DFT results

Crystal; System; Functional; Remark; ⁷¹Ga C_Q [MHz]
non-crystalline Ga-Zn oxide of metal composition Ga:Zn = 1:5; Ga atom (bonded to 5 O at 1.87 to 2.30 Å), defect-free, quenched sample 7; LAK on r2SCAN geometries; "such values missed their lab check; a learned potential made the glass; the sign means little, as η is near 1"; -15.0